DFT results

cyclo[C(CH$_2$CH$_3$)CHCH(O)CHCH]_ad + O_ad → cyclo[C(CHCH$_3$)CHCH(O)CHCH]_ad + OH_ad on the (10-11) surface of Ru
functional: rev-vdW-DF2
C-H distance in the transition state (breaking bond): 1.43 Å
H-O distance in the transition state (forming bond): 1.29 Å
magnitude of the transition state's imaginary frequency (rigid slab): 1450 cm-1
net Bader charge on the adsorbate in the transition state: -1.62 e
zero-point correction to the forward barrier: -0.13 eV

the reaction CH2C(O)CHCHCH* + O* → CH2C(O)CHCCH* + OH* on Mo(110)
functional: rev-vdW-DF2
C-H distance in the transition state (breaking bond): 1.61 Å
H-O distance in the transition state (forming bond): 1.30 Å
magnitude of the transition state's imaginary frequency (rigid slab): 1603 cm-1
net Bader charge on the adsorbate in the transition state: -2.79 e
zero-point correction to the forward barrier: -0.16 eV